Task: estimate the RPBE result for diffusion of the interstitial O along the Σ7 (321)[-111] symmetric tilt grain boundary in CsCl-type NiAl (remark: not checked against measurements; some host atoms leave their sites in the lowest form).
Answer: energy of the defect at the boundary minus that of the same defect in bulk NiAl -1.34 eV